Y3Ge3Si2 (Fdd2); r2SCAN, from the optical spectrum; free-carrier plasma frequency ωp: 2.63 eV
Zn₄Zr₅ (P6₃/mcm); r2SCAN, from the optical spectrum; free-carrier plasma frequency ωp: 2.18 eV